Calculations on Mg2 O6 V1 W1 [P1] with r2SCAN+U yield a bulk modulus B$_{0}$ of 167 GPa. Calculations on tetraphosphorus hexasulfide [P2$_{1}$/c] with HSE06 yield a calculated lowest direct bandgap of 3.13 eV. With r2SCANh, we obtain for Au1 Ga2 Na1 S4 [Cm] a high-frequency dielectric constant of 4.72, a lowest Γ-point optical vibrational wavenumber of 59 cm^-1 and a highest phonon frequency at Γ with the non-analytical term correction of 412 cm^-1. With PBEsol, with HSE06's band energies, we obtain for Be1 Cd3 Te4 [I$\bar{4}$2m] (carriers: electrons) a mobility of electrons along the most favourable axis, calculated with full matrix elements of 970 cm2/V·s, a basal-plane electron mobility (tetragonal, trigonal or hexagonal crystal) of 970 cm2/V·s, an electron mobility along [001] (tetragonal) or [0001] (trigonal or hexagonal) of 890 cm2/V·s, an electron weighted mobility μ$_{w}$ (mobility × DOS mass^(3/2)) of 42 cm2/V·s, a τ$_{m}$ (electrons) of 72 fs and a magnitude of the Seebeck coefficient at an electron concentration of 10¹⁸ cm⁻³ in that model of 220 μV K⁻¹. With r2SCAN+U, we obtain for NaCuF2 [R-3m] a D$_{calc}$ of 3.71 g cm⁻³ and an energy relative to the most stable decomposition products of 99 meV/atom. With r2SCAN, we obtain for L12 titanium trialuminide [Pm$\bar{3}$m] a magnetization M of 0.00 μ_B/atom. Calculations on the Cu2 F3 Na1 S2 Si1(100) surface [P$\bar{4}$] with r2SCAN yield a surface energy per unit area of 0.68 J/m2. With r2SCAN+U with the gap of HSE06, with independent particles, we obtain for Ca1 Ni2 O5 [Pmmn] a film extinction coefficient at 365 nm of 0.76 and a film refractive index at 365 nm of 2.14.